Simulation summary

Compound, Symmetry, Case, Theory, Remark, Result
Cd3BeS2Te2, "Pm, no. 6", "(001)-plane biaxial strain: +1.5%, cell clamped out of plane", DFT (r2SCAN), -, hole effective mass m_h* harmonically averaged over directions 0.298 m₀; total energy per atom referenced to zero strain 3.877 meV per atom; average of the two in-plane principal stresses (tension taken as positive) 1.696 GPa
Ca3ZrTi2O9, "P-3m1, no. 164", -, TASK, -, hole effective mass m_h* harmonically averaged over directions 1.634 m₀
IrSbP, P21/c, "+1.6% biaxial strain in the (001) plane, other dimensions held", DFT (PBEsol), -, hole effective mass m_h* harmonically averaged over directions 0.430 m₀; total energy per atom referenced to zero strain 11.92 meV per atom; average of the two in-plane principal stresses (tension taken as positive) 6.291 GPa
C4H8N2O4, "C2/m, no. 12", sheared by +2.4% between the [100] and [010] axes, GLLB-SC, doubtful, hole effective mass m_h* harmonically averaged over directions 7.533 m₀
C16H11IO, P1, at 2 GPa, rVV10, -, hole effective mass m_h* harmonically averaged over directions 1.739 m₀
AgCa2GaTe4, I-42m, -, DFT (PBEsol), -, hole effective mass m_h* harmonically averaged over directions 1.540 m₀
CrFCl2, Immm, -1% biaxial strain in the (001) plane, r2SCAN+rVV10, -, hole effective mass m_h* harmonically averaged over directions 1.939 m₀; maximum site-projected spin moment 2.897 μ_B; total energy per atom referenced to zero strain 2.403 meV per atom; average of the two in-plane principal stresses (tension taken as positive) -1.948 GPa
tetragonal CaTiO3, -, -, TASK, doubtful, hole effective mass m_h* harmonically averaged over directions 1.917 m₀
Cs2CaSnO4, "P1, no. 1", -, DFT (r2SCAN), doubtful, hole effective mass m_h* harmonically averaged over directions 6.369 m₀
Ge6SnSe8, R-3, +3.6% shear strain between [1-100] and [0001], rev-vdW-DF2, doubtful: the gap is so narrow that the bands may be inverted, hole effective mass m_h* harmonically averaged over directions 1.029 m₀
B6P5As, "Cm, no. 8", sheared by +1.12% between the [001] and [010] axes, BEEF-vdW, -, hole effective mass m_h* harmonically averaged over directions 0.282 m₀
moganite (SiO2), C2/c, "+1.6% biaxial strain in the (010) plane, other dimensions held", DFT (PBEsol), doubtful, hole effective mass m_h* harmonically averaged over directions 3.484 m₀
CaSbAsO6, P312, -, revTPSS, doubtful, hole effective mass m_h* harmonically averaged over directions 3.732 m₀
Ga2InPAs2, "Imm2, no. 44", -, rSCAN, -, hole effective mass m_h* harmonically averaged over directions 0.137 m₀
Pb2Cd2SSe3, "P3m1, no. 156", -, DFT (PBEsol), -, hole effective mass m_h* harmonically averaged over directions 0.525 m₀
rhombohedral BiAlO3, R3c, "+2.4% uniaxial strain along [11-20], other dimensions held", DFT (r2SCAN), doubtful, hole effective mass m_h* harmonically averaged over directions 2.200 m₀
AgScSe2, "P3m1, no. 156", in the unit cell of AgAlSe2, SCAN, -, hole effective mass m_h* harmonically averaged over directions 0.312 m₀
MgCs2SiTeSe3, "Cm, no. 8", -, PBEsol+SOC, -, hole effective mass m_h* harmonically averaged over directions 0.540 m₀
LiLa2TaO6, "P2_1/c, no. 14", at a pressure of 6 GPa, DFT (PBEsol), doubtful, hole effective mass m_h* harmonically averaged over directions 1.352 m₀
Mg5BeS3Se3, "P3m1, no. 156", -, DFT (r2SCAN), -, hole effective mass m_h* harmonically averaged over directions 0.762 m₀
Hf3Pt2S7Se3, P3m1, -, r2SCAN+D3(BJ), -, hole effective mass m_h* harmonically averaged over directions 0.271 m₀
K2Al2Se3S, Pm, -, mBEEF, -, hole effective mass m_h* harmonically averaged over directions 2.165 m₀; optical transition energy (median) 7.196 eV
C8H18As2O4, "C2/m, no. 12", at a pressure of 2 GPa, rVV10, doubtful, hole effective mass m_h* harmonically averaged over directions 3.039 m₀
SnHg3S4, P-43m, "+2% biaxial strain in the (001) plane, other dimensions held", r2SCAN+SOC, doubtful, hole effective mass m_h* harmonically averaged over directions 0.997 m₀